SnSiGe5C in Cm by HSE06 -> ΔHf 0.33 eV/atom
Ca2PdPtN2 in Pmmm by r2SCAN -> ΔHf -0.75 eV/atom